First-principles data

Crystal & Symmetry & observed & Theory & K$_{0}$ [GPa] \\
\hline
Hg3InGa2Te3I3 & P31m & - & DFT (LDA) & 35 \\
KNaGe$_{2}$As$_{2}$ & P3m1 & - & DFT-PBEsol & 36 \\
RbBaRhF$_{6}$ & F$\bar{4}$3m & - & DFT-PBEsol & 41 \\
Sc$_{2}$Zr$_{2}$Se$_{5}$S & Pm & - & SevenNet-0 (machine-learned potential) & 30 \\
Fe$_{3}$Al & Immm & Fe3Al (Fm-3m): bulk modulus 136 GPa (298 K, isothermal) & DFT-PBEsol & 187 \\
ferroelectric LiNbO3 & R3c & bulk modulus 112 GPa & SevenNet-0+D3(BJ) (machine-learned potential) & 104 \\
CdZn$_{3}$STe$_{3}$ & Amm2 & - & BEEF-vdW & 42 \\
CaMgLa4Zn6 & I4/mmm & - & DFT-r2SCAN & 44 \\
Ir$_{2}$BiAsS$_{2}$ & P2$_{1}$ & - & PET-OMAD-S (machine-learned potential) & 154 \\
Co$_{3}$Ni$_{2}$Ag & P$\bar{6}$m2 & - & DFT-r2SCAN & 184 \\
HfMoN2 & P-6m2 & - & DFT-HSE06 & 262 \\
Ba$_{3}$In$_{2}$Ge$_{4}$ & C2/m & - & DFT-PBEsol & 44 \\
CuAlSSe & Cc & - & PET-OMat-S (machine-learned potential) & 73 \\
Lu8CNO6 & Fm-3m & - & DFT-HSE06 & 164 \\
ScPd5Ag2 & I4/mmm & - & DFT-PBEsol & 161 \\
BeHg$_{5}$Te$_{6}$ & Cm & - & SevenNet-l3i5+D3(BJ) (machine-learned potential) & 42 \\
InGa$_{3}$Se$_{4}$Te$_{2}$ & Cm & - & PET-OMat-S (machine-learned potential) & 21 \\
La$_{3}$Ir$_{2}$PtSn$_{3}$ & P$\bar{6}$2m & - & PET-OMAD-S (machine-learned potential) & 107 \\
Ga$_{5}$Sb$_{3}$Se$_{3}$ & Pmm2 & - & PET-OMat-S (machine-learned potential) & 31 \\
NaZnAsO$_{4}$ & I$\bar{4}$ & - & SevenNet-l3i5 (machine-learned potential) & 37 \\
CdGa$_{4}$O$_{7}$ & C2/c & - & SevenNet-l3i5 (machine-learned potential) & 108 \\
CoCuInBi & Pmn21 & - & DFT-r2SCAN & 100 \\
AgPSe & Pnma & - & PET-MAD-S 1.6 (machine-learned potential) & 49 \\
PtNiSi2 & P21/m & - & DFT-r2SCAN & 188 \\